First-principles data

According to r2SCAN+rVV10, the point defect Ti_Cd in Mg3CdTe4 [No. 215] (an ordered alloy) has a nearest-neighbour Ti–Te distance, charge state 0 of 2.81 Å and an off-center displacement of Ti (charge state 0) of 0.00 Å.